First-principles data

CHGNet 0.3.0 (machine-learned potential) gives LiMg in P-6m2, no. 187 ((10-10) biaxial strain, ε = -0.75%) (remark: without LO-TO splitting) a highest zone-center phonon frequency of 298 cm-1.